Zn<sub>2</sub>Au<sub>2</sub>ZrSc [#164] was studied in r²SCAN, where its EFG V<sub>zz</sub> (Au) equals 37.8 ×10²¹ V/m², its Au quadrupolar asymmetry parameter η<sub>Q</sub> equals 0.00, its magnitude of the Au quadrupole coupling constant equals 499 MHz and its highest Au NQR frequency equals 250 MHz.
Within r²SCAN, Na2Li2OsO6 [P-31m] is found to have an EFG V<sub>zz</sub> (Os) of 1.98 ×10²¹ V/m², an Os quadrupolar asymmetry parameter η<sub>Q</sub> of 0.00, a magnitude of the Os quadrupole coupling constant of 41.2 MHz and a highest Os NQR frequency of 20.6 MHz.
Pt<sub>4</sub>Rh<sub>4</sub>V [#139] was studied in r²SCAN, where its EFG V<sub>zz</sub> (Pt) equals -2.14 ×10²¹ V/m² and its Pt quadrupolar asymmetry parameter η<sub>Q</sub> equals 0.03.
Au<sub>2</sub>Pd<sub>2</sub>Ca<sub>3</sub>Ge<sub>4</sub> [#71] was studied in r²SCAN, where its EFG V<sub>zz</sub> (Au) equals 34.9 ×10²¹ V/m² and its Au quadrupolar asymmetry parameter η<sub>Q</sub> equals 0.30.
Within r²SCAN, AuPtSr<sub>2</sub> [#38] is found to have an EFG V<sub>zz</sub> (Pt) of 11.4 ×10²¹ V/m², a Pt quadrupolar asymmetry parameter η<sub>Q</sub> of 0.54, an EFG V<sub>zz</sub> (Au) of 17.6 ×10²¹ V/m², an Au quadrupolar asymmetry parameter η<sub>Q</sub> of 0.59, a magnitude of the Au quadrupole coupling constant of 233 MHz and a highest Au NQR frequency of 123 MHz.
Within r²SCAN, AgPtLaCa [#38] is found to have an EFG V<sub>zz</sub> (Pt) of -26.0 ×10²¹ V/m² and a Pt quadrupolar asymmetry parameter η<sub>Q</sub> of 0.58.
Within r²SCAN, GaPtSm [#62] is found to have an EFG V<sub>zz</sub> (Pt) of 28.1 ×10²¹ V/m² and a Pt quadrupolar asymmetry parameter η<sub>Q</sub> of 0.25.
Within r²SCAN, Ba2Pt6SnB [R-3m] is found to have an EFG V<sub>zz</sub> (Ba) of -0.94 ×10²¹ V/m², a magnitude of the Ba quadrupole coupling constant of 5.37 MHz, a highest Ba NQR frequency of 2.68 MHz, an EFG V<sub>zz</sub> (Pt) of -16.2 ×10²¹ V/m² and a Pt quadrupolar asymmetry parameter η<sub>Q</sub> of 0.02.